Computed values

formula, symmetry, system, functional, remark, softest optical mode frequency at q = 0 (negative if unstable) [cm⁻¹]
ordered In0.5Ga0.5Sb, P3m1, -, PET-OMAD-S (machine-learned potential), -, 34.09
PtSe2, -, sheet, r2SCAN, -, 178.0
LaLuAl2O6, P-3m1, -, SevenNet-l3i5 (machine-learned potential), -, 84.23
ZrPtS2Se2, -, sheet, PBEsol, -, 77.93
ordered Hf0.5Zr0.5N, P4/mmm, under 3 GPa, SevenNet-0 (machine-learned potential), -, -26.35
VNb4N5, C2/m, -, PET-OMat-S (machine-learned potential), not the ground state, -153.2
Mg2PBr, P3m1, (0001)-plane biaxial strain: -1.2%, SevenNet-l3i5 (machine-learned potential), -, 70.73
CuAu-type In0.5Ga0.5As, -, (001)-plane biaxial strain: +0.75%, revPBE, -, 61.36